{"formula": "Al2Ge2O7", "sg": "C2/m", "xc": "r²SCAN+D3(BJ)", "lowest zone-center optical phonon frequency (negative if imaginary) [cm-1]": -88.15, "mean electronic dielectric constant ε∞": 3.170, "long-wavelength index of refraction (isotropic average)": 1.780}
{"formula": "L10 NiFe", "sg": "P4/mmm", "case": "+2.4% shear strain between [001] and [100]", "xc": "EAM (force field)", "lowest zone-center optical phonon frequency (negative if imaginary) [cm-1]": 196.5}
{"formula": "CdMg3S4", "sg": "Pmm2, No. 25", "xc": "SG4", "lowest zone-center optical phonon frequency (negative if imaginary) [cm-1]": 55.92, "mean electronic dielectric constant ε∞": 4.560, "long-wavelength index of refraction (isotropic average)": 2.135}
{"formula": "Ta2Se3", "sg": "P21/m, No. 11", "case": "+2.4% biaxial strain in the (100) plane", "xc": "r2SCAN", "lowest zone-center optical phonon frequency (negative if imaginary) [cm-1]": 61.57}
{"formula": "MgZn3Se2Te2", "sg": "P3m1, No. 156", "xc": "PBEsol+U+D3(BJ)+SOC", "lowest zone-center optical phonon frequency (negative if imaginary) [cm-1]": 24.59}
{"formula": "Nb2BP", "sg": "P63/mmc, No. 194", "xc": "HISS", "lowest zone-center optical phonon frequency (negative if imaginary) [cm-1]": 143.4}
{"formula": "NiBi2", "sg": "C2/m, No. 12", "case": "+0.8% uniaxial strain along [001]", "xc": "PBEsol", "lowest zone-center optical phonon frequency (negative if imaginary) [cm-1]": 56.10}
{"formula": "Fe2Al3Ga", "sg": "C2, No. 5", "case": "+0.5% biaxial strain in the (001) plane", "xc": "CHGNet 0.3.0 (machine-learned potential)", "lowest zone-center optical phonon frequency (negative if imaginary) [cm-1]": 58.48}
{"formula": "ZnCd3S3Se", "sg": "P3m1, No. 156", "case": "at 1 GPa", "xc": "r²SCAN+D4", "lowest zone-center optical phonon frequency (negative if imaginary) [cm-1]": 30.29}
{"formula": "PtCoO2", "sg": "R-3m, No. 166", "case": "-1.5% biaxial strain in the (10-10) plane", "xc": "r2SCAN", "lowest zone-center optical phonon frequency (negative if imaginary) [cm-1]": 165.3}
{"formula": "NbRh", "sg": "P4/mmm, No. 123", "case": "+2.4% shear strain between [100] and [001]", "xc": "HSE06", "lowest zone-center optical phonon frequency (negative if imaginary) [cm-1]": 155.2}
{"formula": "In2Ga3P2As3", "sg": "Imm2, No. 44", "case": "+2% biaxial strain in the (001) plane, other dimensions held", "xc": "PBEsol", "lowest zone-center optical phonon frequency (negative if imaginary) [cm-1]": 49.32}
{"formula": "γ-trigermanium tetranitride", "sg": "Fd-3m, No. 227", "case": "-1% uniaxial strain along [001]", "xc": "PET-OMAD-S (machine-learned potential)", "lowest zone-center optical phonon frequency (negative if imaginary) [cm-1]": 143.2}
{"formula": "PtSnS2Se", "sg": "C2/m", "xc": "rVV10", "lowest zone-center optical phonon frequency (negative if imaginary) [cm-1]": 26.02}
{"formula": "Cd6HgSe3Te4", "sg": "R3m, No. 160", "xc": "PBEsol", "lowest zone-center optical phonon frequency (negative if imaginary) [cm-1]": 15.14}
{"formula": "Sn2PtTe6", "sg": "P-3m1, No. 164", "xc": "rev-vdW-DF2", "lowest zone-center optical phonon frequency (negative if imaginary) [cm-1]": 20.72}
{"formula": "CdZn3Se2Te2", "sg": "R3m, No. 160", "case": "+1.5% uniaxial strain along [11-20]", "xc": "PET-OMat-S (machine-learned potential)", "lowest zone-center optical phonon frequency (negative if imaginary) [cm-1]": 27.77}
{"formula": "Ta3Ti2CN4", "sg": "P3m1", "xc": "PBEsol", "lowest zone-center optical phonon frequency (negative if imaginary) [cm-1]": 64.51}
{"formula": "Mg3AlGaO6", "sg": "R3m, No. 160", "xc": "r2SCAN", "lowest zone-center optical phonon frequency (negative if imaginary) [cm-1]": 80.91, "mean electronic dielectric constant ε∞": 3.106, "long-wavelength index of refraction (isotropic average)": 1.762, "birefringence (ne − no)": -0.009}
{"formula": "GaBiO4", "sg": "Cmmm", "xc": "BEEF-vdW", "remark": "doubtful", "lowest zone-center optical phonon frequency (negative if imaginary) [cm-1]": 86.35}
{"formula": "Cd3Zn2Te5", "sg": "R3m, No. 160", "xc": "Stillinger-Weber (force field)", "lowest zone-center optical phonon frequency (negative if imaginary) [cm-1]": 29.27}
{"formula": "Au3Ag2In", "sg": "P-6m2, No. 187", "case": "+1.5% shear strain between [11-20] and [0001]", "xc": "r2SCAN", "lowest zone-center optical phonon frequency (negative if imaginary) [cm-1]": 29.16}
{"formula": "Pd5Sn", "sg": "C2/m", "xc": "PET-MAD-S 1.6 (machine-learned potential)", "lowest zone-center optical phonon frequency (negative if imaginary) [cm-1]": 66.54}
{"formula": "Zr2MoPt", "sg": "Fm-3m, No. 225", "xc": "PET-OMAD-S (machine-learned potential)", "lowest zone-center optical phonon frequency (negative if imaginary) [cm-1]": 140.6}
{"formula": "Rb2ZnGeSe4", "sg": "I-42m, No. 121", "xc": "BEEF-vdW", "lowest zone-center optical phonon frequency (negative if imaginary) [cm-1]": 44.53}
{"formula": "Tl4H3F", "sg": "I4/mmm, No. 139", "case": "on the lattice of K4H3F", "xc": "SevenNet-0 (machine-learned potential)", "lowest zone-center optical phonon frequency (negative if imaginary) [cm-1]": -406.6}
{"formula": "CaIn2TiO6", "sg": "R3, No. 146", "case": "at 6 GPa", "xc": "r2SCAN", "lowest zone-center optical phonon frequency (negative if imaginary) [cm-1]": 135.0, "mean electronic dielectric constant ε∞": 4.511, "long-wavelength index of refraction (isotropic average)": 2.124, "birefringence (ne − no)": -0.084}
{"formula": "BaSb", "sg": "P-62m", "xc": "r2SCAN", "lowest zone-center optical phonon frequency (negative if imaginary) [cm-1]": 57.92, "isotropic average of the lattice thermal conductivity tensor at 300 K [W m⁻¹ K⁻¹]": 1.996, "phonon thermal conductivity κph in the plane normal to c at 300 K [W m⁻¹ K⁻¹]": 2.050, "phonon thermal conductivity along the c-axis at 300 K [W m⁻¹ K⁻¹]": 1.887, "mean κ_lat of the monoisotopic crystal at T = 300 K [W m⁻¹ K⁻¹]": 2.001}
{"formula": "Hf2Se3Te", "sg": "P3m1, No. 156", "xc": "r²SCAN+D3(BJ)", "lowest zone-center optical phonon frequency (negative if imaginary) [cm-1]": 19.99}
{"formula": "Na3NbS2Se2", "sg": "Fmm2, No. 42", "xc": "PBEsol", "lowest zone-center optical phonon frequency (negative if imaginary) [cm-1]": 61.71, "mean electronic dielectric constant ε∞": 5.943, "long-wavelength index of refraction (isotropic average)": 2.438}
{"formula": "NaAuGeSe2", "sg": "P2/c, No. 13", "xc": "PBEsol", "lowest zone-center optical phonon frequency (negative if imaginary) [cm-1]": 37.08, "mean electronic dielectric constant ε∞": 10.10, "long-wavelength index of refraction (isotropic average)": 3.178}
{"formula": "SrCu2Sn2", "sg": "C2/m, No. 12", "case": "+1% uniaxial strain along [001]", "xc": "HSE06", "lowest zone-center optical phonon frequency (negative if imaginary) [cm-1]": 92.50}